Calculated properties

compound  space group  theory  remark  energy of formation [eV per atom]
BaNiS3  #194  DFT (LDA)  doubtful: it includes the strain energy of another functional's geometry  -1.1